In$_{2}$Al$_{4}$As$_{6}$H (C2, No. 5) by r²SCAN+rVV10 => volume 22 A^3/atom
CaY$_{3}$ZnInSe$_{8}$ (R3m, No. 160) by r²SCAN+rVV10 => ρ 4.82 g/cm³, decomposition energy ΔE$_{d}$ (compound minus competing phases) 61 meV/atom, energy of cohesion 4.63 eV/atom